Computed values

crystal, space group, functional, Hill shear modulus [GPa], Young's modulus (Voigt–Reuss–Hill average) [GPa], ν (Hill average), calculated Vickers hardness (empirical relation) [GPa], "speed of sound (longitudinal, polycrystalline) [km s⁻¹]", transverse wave speed cT in a polycrystalline solid [km s⁻¹]
Al1 Ga1 P1 Sb1, "Pmm2, No. 25", PET-MAD-S 1.6 (machine-learned potential), 35.82, 90.24, 0.260, 5.409, 5.109, 2.912